DFT results

According to r²SCAN+D3(BJ)-ATM, As_S (site 1 of 3) in monoclinic Zn₅MgS₃Se₃ (space group #6) (1 out of 6) has a theoretical maximum gap around the Fermi energy of 1.673 eV and a theoretical highest occupied to lowest unoccupied eigenvalue gap of 0.000 eV.